Calculated properties

According to DFT-r2SCAN, NdAgAs₂ (space group No. 62) has a mean Bader basin volume (Nd) of 19.7 Å³, a mean Bader basin volume (Ag) of 18.1 Å³ and a mean Bader basin volume (As) of 24.9 Å³.
At the r²SCAN+rVV10 level, LiMgScBr₆ (space group No. 163) shows a mean Bader basin volume (Li) of 4.1 Å³, a mean Bader basin volume (Mg) of 5.8 Å³, a mean Bader basin volume (Sc) of 10.3 Å³ and a mean Bader basin volume (Br) of 36.0 Å³.
According to r²SCAN+U, Mn₃Cr₄CmO₁₂ (space group No. 204) has a mean Bader basin volume (Mn) of 8.9 Å³, a mean Bader basin volume (Cr) of 7.4 Å³, a mean Bader basin volume (Cm) of 15.3 Å³ and a mean Bader basin volume (O) of 10.9 Å³.
According to r²SCAN+rVV10, NaLi₂AsSe₄ (space group No. 121) has a mean Bader basin volume (Na) of 10.7 Å³, a mean Bader basin volume (Li) of 3.9 Å³, a mean Bader basin volume (As) of 17.1 Å³ and a mean Bader basin volume (Se) of 38.6 Å³.